DFT results

PBEsol run on BaAg2Bi2 in P4/nmm, (100) surface, 9.9 Å film finished: surface energy = 0.61 J/m2
r2SCAN+SOC run on B5P2AsSb2 in Imm2, (010) surface, 5.1 Å film (remark: doubtful: it includes the strain energy of another functional's geometry) finished: surface energy = 1.46 J/m2
r²SCAN run on VPd in P4/nmm, (100) surface, 18.3 Å film (remark: doubtful: a missing or small moment may come from starting with too little spin, or none) finished: surface energy = 2.22 J/m2
vdW-DF3-opt1 run on BaCaSb(1 0 0) slab in P4/nmm, 7.4 Å thick film finished: surface energy = 0.58 J/m2
vdW-DF3-opt2 run on CaBi2O4(0 0 1) slab in C2/m, 18.3 Å thick film (remark: doubtful: it includes the strain energy of another functional's geometry) finished: surface energy = 0.34 J/m2
HSE06 run on AuSn2Sb(11-20) slab in R3m, 4.1 Å thick film (remark: doubtful: it includes the strain energy of another functional's geometry) finished: surface energy = 0.35 J/m2
HISS run on Y5Ir4Ni(1 1 0) slab in P4/mmm, 7.1 Å thick film (remark: doubtful: it includes the strain energy of another functional's geometry) finished: surface energy = 1.57 J/m2
HSE06 run on RhCo2Al3(1 1 0) slab in P4/mmm, 6.1 Å thick film (remark: doubtful: it includes the strain energy of another functional's geometry) finished: surface energy = 2.05 J/m2
r²SCAN run on SrCa2Zn3(1 0 1) slab in P4/mmm, 10.5 Å thick film finished: surface energy = 0.78 J/m2
vdW-DF2 run on WAs2(1 1 0) slab in Cmc21, 12.6 Å thick film (remark: doubtful: it includes the strain energy of another functional's geometry) finished: surface energy = 1.33 J/m2
PBEsol run on Cu3Al4(11-20) slab in R-3m, 4.2 Å thick film finished: surface energy = 1.40 J/m2
HISS run on SrSiV2O8(10-10) slab in P-3, 13.8 Å thick film (remark: doubtful: it includes the strain energy of another functional's geometry) finished: surface energy = 0.84 J/m2
HISS run on HfZrCS(11-20) slab in R3m, 6.7 Å thick film (remark: doubtful: it includes the strain energy of another functional's geometry) finished: surface energy = 2.58 J/m2
r²SCAN run on Ba3Al2Ge2(1 0 0) slab in Immm, 4.3 Å thick film finished: surface energy = 0.67 J/m2
HISS run on Zn7Al(1 0 0) slab in I4/mmm, 7.7 Å thick film (remark: doubtful: it includes the strain energy of another functional's geometry) finished: surface energy = 1.07 J/m2
r2SCAN+SOC run on Pd2AuBi4 in R-3m, (10-11) surface, 3.9 Å film (remark: doubtful: it includes the strain energy of another functional's geometry) finished: surface energy = 0.30 J/m2
r²SCAN run on CdHg4Te5(1 0 0) slab in I-4m2, 4.6 Å thick film finished: surface energy = 0.15 J/m2
MS0 run on MgSi2O5(0 0 1) slab in Cmcm, 19.2 Å thick film (remark: doubtful: it includes the strain energy of another functional's geometry) finished: surface energy = 0.88 J/m2
PBEsol run on UBi2(1 0 0) slab in P4/nmm, 8.8 Å thick film (remark: not the ground state) finished: surface energy = 0.89 J/m2
LDA run on SrO2(1 0 0) slab in Cmcm, 5.2 Å thick film (remark: doubtful: it includes the strain energy of another functional's geometry) finished: surface energy = 0.53 J/m2
PBEsol run on SnHg3Se4(1 1 0) slab in Pmn21, 11.4 Å thick film finished: surface energy = 0.10 J/m2
MS-PBEl run on Ti3Mo2Pt(0 1 0) slab in Cmmm, 19.9 Å thick film (remark: doubtful: it includes the strain energy of another functional's geometry) finished: surface energy = 2.26 J/m2
MACE-MPA-0 (machine-learned potential) run on CrRh3 in P-6m2, (11-20) surface, 5.3 Å film finished: surface energy = 2.43 J/m2
MACE-MPA-0 (machine-learned potential) run on RbNaTlBi(11-20) slab in R3m, 10.6 Å thick film finished: surface energy = 0.23 J/m2
SOGGA run on AlSb(1 0 0) slab in P42/mnm, 11.2 Å thick film (remark: doubtful: it includes the strain energy of another functional's geometry) finished: surface energy = 0.35 J/m2
PET-OMat-S (machine-learned potential) run on Ru2PtNiAl4(11-20) slab in R-3m, 8.4 Å thick film finished: surface energy = 1.74 J/m2
r²SCAN run on RhAuGa3 in C2/m, (110) surface, 13.1 Å film (remark: doubtful: the cells may differ in a second way, such as a distortion that only some of them made, so their differences needn't come from the stated change) finished: surface energy = 0.84 J/m2
HISS run on Ti2Nb2CN3(1 1 0) slab in P4/mmm, 6.5 Å thick film (remark: doubtful: it includes the strain energy of another functional's geometry) finished: surface energy = 1.51 J/m2
HSE06 run on V in Im-3m, (111) surface, 3.4 Å film (remark: doubtful: it includes the strain energy of another functional's geometry) finished: surface energy = 2.53 J/m2; vs expt.: V (bcc, Im-3m): mean surface energy = 2.5 J/m²
PBEsol run on Fe5Pt3Pd2(1 1 0) slab in P4/mmm, 7.6 Å thick film finished: surface energy = 2.43 J/m2
BEEF-vdW run on Mg2Y3Au3Zn in Amm2, (010) surface, 6.5 Å film (remark: doubtful: it includes the strain energy of another functional's geometry) finished: surface energy = 1.24 J/m2
PBEsol run on ThCr2Si2-type BaRu2As2(1 0 1) slab in I4/mmm, 11.8 Å thick film finished: surface energy = 1.43 J/m2